HLE17 run on Ga2AsPSe6Te2 (P1) (remark: doubtful) finished: mean electron effective mass = 0.40 electron masses